According to DFT-PBE, Pd3Rh3SbBi5 [Cm] (+2.4% uniaxial strain along [010]) has a largest Rh–ligand distance in the first coordination shell of 2.930 angstrom and an avg. transverse strain εT of -0.880 %. At the DFT-PBEsol level, IrRhCo₂ [#8] (uniaxially strained by +2% along [010]) shows a largest Rh–ligand distance in the first coordination shell of 2.675 angstrom and an avg. transverse strain εT of -0.489 %. At the DFT-PBE level, RuRh [#10] ((010)-plane biaxial strain: +2.25%) shows a largest Rh–ligand distance in the first coordination shell of 2.828 angstrom and a strain perpendicular to the (010) plane of -1.310 %. At the DFT-PBEsol level, RhIrO₄ [#65] (uniaxially strained by -0.8% along [001]) shows a largest Rh–ligand distance in the first coordination shell of 1.978 angstrom and an avg. transverse strain εT of 0.286 %. According to DFT-PBEsol, IrRh₂Al₃ [#12] ((001)-plane biaxial strain: -2.4%) has a largest Rh–ligand distance in the first coordination shell of 2.596 angstrom and a strain perpendicular to the (001) plane of 1.781 %. According to DFT-PBEsol, RhCo₁₁ [#25] ((100)-plane biaxial strain: +3%) has a largest Rh–ligand distance in the first coordination shell of 2.577 angstrom and a strain perpendicular to the (100) plane of -2.080 %. At the DFT-PBE level, Fe2RhCo [Cmcm] shows a largest Rh–ligand distance in the first coordination shell of 2.932 angstrom. At the DFT (r2SCAN) level, RhCu₂Al₆ [#12] (under 10 GPa pressure) shows a largest Rh–ligand distance in the first coordination shell of 2.737 angstrom and a change in cell volume of -7.419 %.